Computed values

crystal & space group & case & theory & calculated smallest direct gap [eV] \\
\hline
B2PAs & I-42d & +1.6% biaxial strain in the (100) plane, other dimensions held & PBEsol & 1.316 \\
eitelite MgNa$_2$C$_2$O$_6$ & - & - & HSE06 & 6.650 \\
Ta$_2$AlScO$_8$ & Cmmm & - & mBEEF & 2.832 \\
K$_5$H$_4$Cl & Immm & - & LDA & 3.329 \\